Calculated properties

r2SCAN predicts that substitutional Pb on the Sb site in CaCsSbCl6 (P312) (x_Pb = 16.7%) has a net spin moment of the cell of 1 μB and a largest spin moment on one atom of 0.094 μB.

PBEsol+D3(BJ) gives substitutional Tl on the Hg site in Hg3AsS4Br (P6_3mc) (substitution level 1/12) (remark: doubtful) a net spin moment of the cell of 0.334 μB and a largest spin moment on one atom of 0.061 μB.

r2SCAN+D3(BJ)-ATM predicts that substitutional Cl on the S site in PdCs2S2 (Immm) (substitution level 1/14) has a net spin moment of the cell of 1 μB and a largest spin moment on one atom of 0.442 μB.

PBEsol predicts that substitutional Si on the P site (site 4 of 8) in TlP5 (Pmc2_1) (substitution level 1/20) (remark: doubtful) has a net spin moment of the cell of 0.333 μB and a largest spin moment on one atom of 0.076 μB.